Q: What does PBEsol give for a single B adatom on the Ag(100) surface (remark: the same calculation in r2SCAN+rVV10 missed its lab check on barriers; the saddle lies beneath the surface)?
A: The adatom migration barrier for hopping in the most favourable direction is 1.129 eV.

Task: estimate the PBEsol result for an individual chlorine adatom on the surface of monolayer 1T-SnS2 (remark: the same calculation in r2SCAN+rVV10 missed its lab check on barriers).
Answer: adatom migration barrier for hopping in the most favourable direction 0.343 eV

Task: estimate the RPBE result for a lone Al adatom on 3% biaxially compressed Rh(111) (remark: not checked against measurements).
Answer: adatom migration barrier for hopping in the most favourable direction 0.148 eV

Task: estimate the PBEsol result for a single adsorbed tungsten atom on (111)-oriented iridium strained 3% in biaxial tension (remark: not checked against measurements).
Answer: adatom migration barrier for hopping in the most favourable direction 0.702 eV

Task: estimate the RPBE result for a single H adatom on the Pt(100) surface (remark: the same calculation in r2SCAN+rVV10 missed its lab check on barriers).
Answer: adatom migration barrier for hopping in the most favourable direction 0.177 eV

Task: estimate the rev-vdW-DF2 result for a single Ti adatom on bare GaAs(110) (remark: the same calculation in r2SCAN+rVV10 missed its lab check on barriers; the search for paths was incomplete; the adatom is metastable, as it's lower once it enters or rearranges the surface; it may sink or react before it hops; a saddle lies slightly off the traced path; it lies within the top layers, so is no ordinary adatom; assumes that the spin changes freely along the path; functionals disagree on its spin).
Answer: adatom migration barrier for hopping in the most favourable direction 0.833 eV

Q: What does r2SCAN+rVV10 give for N_1 on monolayer MoTe2 (remark: this method missed its lab check on barriers; the adatom is metastable, as it's lower once it enters or rearranges the surface; it may sink or react before it hops; a lower route may have been missed; the saddle lies beneath the surface)?
A: The adatom migration barrier for hopping in the most favourable direction is 1.716 eV.

Q: What does HSE06//r2SCAN+rVV10 give for Ga_1 on monolayer WS2 (remark: the same calculation in r2SCAN+rVV10 missed its lab check on barriers)?
A: The adatom migration barrier for hopping in the most favourable direction is 0.074 eV.

Q: What does r2SCAN+rVV10 give for a single Ag adatom on monolayer WSe2 under 1.5% of biaxial tension (remark: this method missed its lab check on barriers)?
A: The adatom migration barrier for hopping in the most favourable direction is 0.066 eV.

Q: What does RPBE give for a single W adatom on the V(110) surface (remark: the same calculation in r2SCAN+rVV10 missed its lab check on barriers; the slab's magnetism may be an artefact)?
A: The adatom migration barrier for hopping in the most favourable direction is 0.329 eV.

Task: estimate the RPBE result for a single adsorbed zirconium atom on bare (0001)-oriented theta-TaN terminated by its tantalum plane (remark: the same calculation in r2SCAN+rVV10 missed its lab check on barriers).
Answer: adatom migration barrier for hopping in the most favourable direction 0.203 eV